Computed values

crystal; case; method; remark; intrinsic activation energy of the surface step, from the adsorbed reactant [eV]
reaction Ru(hfac)2(CO)2* → Ru(CF3C(O)CC(CF3)O)(hfac)(CO)2* + H* on Ru(0001) precovered with 0.6 hfac per nm²; 1.59 nm² cell, hfac: hexafluoroacetylacetonate; r²SCAN+rVV10//rev-vdW-DF2; "the same calculation in rev-vdW-DF2 missed its lab check on clean surfaces' barriers; an adsorbed state may be short-lived"; 0.90